Ga2GeSiO7 [Cm, monoclinic] by PBE → calculated band gap Eg 2.51 eV
SnZnSSe [P4/mmm, tetragonal] by PBE+D3(BJ) → density of states within about 0.2 eV of the Fermi energy 0.219 states/eV per atom, average electron speed at the Fermi level 8.272 10⁵ m/s
Pb2ZrSnO6 [Fm-3m, cubic] by PBEsol → calculated minimum direct band gap 2.452 eV
SnO2 [P3221] by PBE → enthalpy of formation -1.33 eV per atom; vs experiment: SnO2 (P42/mnm): formation enthalpy = -580.8 kJ/mol (298 K, combustion calorimetry)
TiSiC2 [Cm, monoclinic], -1.6% biaxial strain in the (001) plane by PBE → calculated band gap Eg 1.03 eV
CdBe4S5 [R3m] by PW91 → calculated minimum direct band gap 1.863 eV
KAlTe2 [I4/mcm], +2% biaxial strain in the (001) plane by MACE-MPA-0 (machine-learned potential) → E_strain 2.635 meV per atom, average in-plane stress (tensile positive) 0.604 GPa
Sr3FeGe2O8 [C2/c, monoclinic] by PBE+U → largest single-site spin moment (m_max) 3.740 μ_B